hydrogen-passivated (2×1) reconstruction of the germanium (001) surface, outside the reaction site, reaction PH3(g) → PH2* + H* (dissociative adsorption) at the two atoms of one dimer (bare Ge and bare Ge), slab model with a 2.56 nm² lateral cell by HSE06-D3(BJ)//r2SCAN+rVV10 (remark: r2SCAN+rVV10 missed its lab check on barriers) => activation energy with respect to the adsorbed reactant 0.86 eV, TS energy vs. separated reactants -0.21 eV, barrier for the reverse reaction 1.58 eV
InP(100)-(2×2), ending in P dimers with one H each, etch step *PH + HBr(g) → Br (on 2 In) + *PH-H (HBr splitting its H-Br bond), periodic surface cell, 1.39 nm² in area by r2SCAN+rVV10 (remark: not checked against measurements) => reaction barrier with respect to the adsorbed reactant 0.56 eV, ETS relative to the separated reactants 0.08 eV, reverse activation barrier, Ea,rev 1.33 eV
bare Ir(111), reaction Ru(EtCp)2 → C14H17Ru* + H* (dissociative adsorption), 1.02 nm² cell by rev-vdW-DF2//r2SCAN+rVV10 (remark: r2SCAN+rVV10 missed its lab check on barriers; a lower path may exist; other bonds change too) => Ea (relative to the path's starting point) 0.80 eV, TS energy vs. separated reactants -0.17 eV, barrier for the reverse reaction 0.61 eV, max(Ej − Ei) over all states i and later states j of the reaction path 0.80 eV
Si(100)-(2×1):OH,H with one OH and one H per dimer and the OH groups aligned along one side of the row, reaction O-H* + GaMe3 → O-GaMe2* + CH4 (first ligand exchange), slab model with a 1.18 nm² lateral cell by ωB97M-V//r2SCAN+rVV10 with a CCSD(T) cluster correction (remark: r2SCAN+rVV10 missed its lab check on barriers) => activation energy with respect to the adsorbed reactant 1.09 eV, TS energy vs. separated reactants 0.14 eV, backward barrier from the adsorbed products 1.72 eV